## bixbyite diindium trioxide (Ia-3), vanadium incorporated on the indium sublattice, C2-symmetric In site, charge +2, no free-carrier scattering, 1e20 defects/cm³
HSE06 (partly with r²SCAN force constants) + T-matrix and Boltzmann transport results
remark: the same calculation in r2SCAN missed its lab check on dopants that give free carriers; the defect's scattering is probably a little low
κ_lat at room temperature with the defect modeled as a pure force-constant perturbation: 10.3 W m-1 K-1

## gaseous ReOCl2⁺, triplet, cation of: dichlorooxorhenium
ωB97X-D3(BJ) results
remark: a ground state's spin is unsure
rhenium–oxygen distance: 1.637 angstrom
Re(center)–Cl(ligand) distance: 2.171 angstrom
angle between two Re–Cl bonds: 120 °
Cl–Re–O interatomic angle: 120 °